formula; space group; case; theory; remark; result
orthorhombic magnesium palladium platinum oxide (MgPdPt₂O₆); Cmmm; Pt vacancy; HSE; further charges may be stable; "transition level above valence band (-2/-3) 1.30 eV; transition level below conduction band (-2/-3) 0.87 eV; transition level above valence band (-3/-4) 1.42 eV; transition level below conduction band (-3/-4) 0.74 eV"
SnS2; Fd-3m; interstitial Sn; r2SCAN with HSE06 band edges; further charges may be stable; "transition level above valence band (+4/+2) 0.75 eV; transition level below conduction band (+4/+2) 1.33 eV"
monoclinic ZrO₂; -; Ru dopant on a Zr site; HSE; further charges may be stable; "transition level above valence band (0/-1) 2.27 eV; transition level below conduction band (0/-1) 2.98 eV; transition level above valence band (-1/-2) 3.91 eV; transition level below conduction band (-1/-2) 1.35 eV; transition level above valence band (-2/-4) 4.99 eV; transition level below conduction band (-2/-4) 0.27 eV"
GeIrSe; P21; Sb on Se's site, site 2a at 0.15 0.75 0.62; HSE; -; "transition level above valence band (0/-1) 0.01 eV; transition level below conduction band (0/-1) 1.34 eV"
α-quartz SiO₂; P3₂21; S dopant on an O site; PBE0; -; transition level above valence band (+1/0) 1.94 eV
monoclinic KC₃O₄N₃; C2/m; N vacancy, site 8j at 0.11 0.26 0.79; HSE; -; "transition level above valence band (0/-1) 1.50 eV; transition level below conduction band (0/-1) 0.11 eV"
monoclinic BaPd(SO₄)₂; C2/m; F dopant on an O site, site 4i at 0.36 0 0.03; r2SCAN with HSE06 band edges; -; "transition level above valence band (+1/0) 2.16 eV; transition level below conduction band (+1/0) 1.17 eV; transition level above valence band (0/-1) 2.22 eV; transition level below conduction band (0/-1) 1.11 eV"
monoclinic lithium gallium tungsten oxide (LiGaW₂O₈); P2/c; N dopant on an O site, site 4g at 0.39 0.12 0.91; HSE; further charges may be stable; "transition level above valence band (+3/+2) 1.31 eV; transition level below conduction band (+3/+2) 3.37 eV; transition level above valence band (+2/+1) 1.71 eV; transition level below conduction band (+2/+1) 2.97 eV; transition level above valence band (+1/0) 1.85 eV; transition level below conduction band (+1/0) 2.83 eV"
orthorhombic (H₃O)LiSO₄; Pna2₁; O vacancy, site 4a at 0.01 0.3 0.47; DD-RSH-CAM; further charges may be stable; "transition level above valence band (+2/0) 5.35 eV; transition level below conduction band (+2/0) 5.72 eV"
triclinic Sb₈Se₃S₉; P1̄; F dopant on a Se site, site 2i at 0.27 0.3 0.29; DD-RSH-CAM; -; "transition level above valence band (+1/-1) 1.24 eV; transition level below conduction band (+1/-1) 0.42 eV"
monoclinic CaAgSbTe₃; P2₁/m; Ag vacancy; r2SCAN+rVV10 with HSE06 band edges; -; "transition level above valence band (0/-1) 0.00 eV; transition level below conduction band (0/-1) 1.21 eV"
Ba2SrO3; Immm; Cl on O's site, site 4j at 0.5 0 0.15; HSE; further charges may be stable; "transition level above valence band (+1/0) 3.54 eV; transition level below conduction band (+1/0) 0.00 eV"
Mg2Si2As3P; C2; As vacancy, site 2a at 0 0.7 0; r2SCAN with HSE06 band edges; -; "transition level above valence band (+3/+2) 0.16 eV; transition level below conduction band (+3/+2) 1.67 eV; transition level above valence band (+2/+1) 0.21 eV; transition level below conduction band (+2/+1) 1.62 eV; transition level above valence band (+1/0) 0.71 eV; transition level below conduction band (+1/0) 1.13 eV"
orthorhombic SrCaMgSbAs; Cmc2₁; Al dopant on a Mg site; HSE; -; "transition level above valence band (+1/0) 1.54 eV; transition level below conduction band (+1/0) 0.02 eV"
monoclinic HfO2; P21/c; Sc on Hf's site next to Ti on Hf's site; HSE; -; "transition level above valence band (0/-1) 0.52 eV; transition level below conduction band (0/-1) 5.16 eV; transition level above valence band (-1/-2) 4.03 eV; transition level below conduction band (-1/-2) 1.66 eV; transition level above valence band (-2/-3) 5.47 eV; transition level below conduction band (-2/-3) 0.22 eV"
monoclinic AlNbO₄; -; Si dopant on an Al site; HSE; further charges may be stable; "transition level above valence band (+1/0) 4.61 eV; transition level below conduction band (+1/0) 0.50 eV"